crystal & symmetry & theory & result \\
\hline
Ga3Al8 & C2/m, No. 12 & r²SCAN & volume-normalized absorption cross section of a small nanosphere in water (400–700 nm) 2.2 μm²/μm³; volume-normalized absorption cross section of a small nanosphere in water (700–1350 nm) 0.84 μm²/μm³ \\
Ta8Pd & I4/mmm, No. 139 & r²SCAN & single-crystal elastic constant C11 304 GPa; single-crystal elastic constant C12 161 GPa; single-crystal elastic constant C13 164 GPa; single-crystal elastic constant C33 290 GPa; single-crystal elastic constant C44 81.3 GPa; single-crystal elastic constant C66 87.4 GPa \\
Rb2NaAl2(PO4)3 & P21/c, No. 14 & r²SCAN & conduction-band density-of-states effective mass 0.50 mₑ; effective density of states in the conduction band at 300 K 9e+18 cm^-3; energy difference between the first and second conduction bands 0.00 eV; effective mass of holes 6.9 mₑ; m_dh* 11 mₑ; N_v at 300 K 9.2e+20 cm^-3 \\
Ca2Au3Sn & Fmmm, No. 69 & r²SCAN & principal EFG component V_zz at the Sn site 18.7 ×10²¹ V/m²; electric field gradient asymmetry η at the tin nucleus 0.09 \\
Sn(CH3)2(SCN)2 & Pmmn & r2SCAN+rVV10 & electron effective mass 1.40 mₑ \\
Pd6SbAs2 & C2/m, No. 12 & r²SCAN & DOS(E_F) (with SOC) 0.43 per eV per atom \\
Cu2HgSiS4 & I-42m, No. 121 & r²SCAN & principal EFG component V_zz at the Cu site -0.49 ×10²¹ V/m²; electric field gradient asymmetry η at the copper nucleus 0.00; absolute value of eQV_zz/h at the copper nucleus 2.60 MHz; highest-frequency Cu NQR line 1.30 MHz; principal EFG component V_zz at the Si site -0.55 ×10²¹ V/m²; electric field gradient asymmetry η at the silicon nucleus 0.00 \\
Rb6O2BrCl & Cmmm & r2SCAN+rVV10 & nearest-neighbour bond length d(Rb–O) 2.71 Å; nearest-neighbour bond length d(Rb–Cl) 3.39 Å; nearest-neighbour bond length d(Rb–Br) 3.43 Å \\
CeTiSbO6 & P312, No. 149 & r2SCAN+U & separation of the two highest valence bands in the VBM spin channel 2.71 eV; energy spacing ΔE between the α- and β-spin valence-band tops 2.73 eV \\
RhAu2In2Bi2 & C2/m, No. 12 & r²SCAN & single-crystal elastic constant C11 147 GPa; single-crystal elastic constant C12 62.1 GPa; single-crystal elastic constant C13 63.0 GPa; single-crystal elastic constant C22 106 GPa; single-crystal elastic constant C23 71.4 GPa; single-crystal elastic constant C33 104 GPa \\
LaPtSn3 & Cmmm, No. 65 & r²SCAN & lightness in the CIE L*a*b* color space 78; a* coordinate in CIELAB color space 0.00; color parameter b* 3; C*_ab 3 \\
K2(SH)(SeH) & Pm, No. 6 & r²SCAN & effective mass of holes at an angle of 23° to [10−1] 1.8 mₑ; hole effective mass along b 1.9 mₑ; effective mass of holes in the [101] direction 2.0 mₑ \\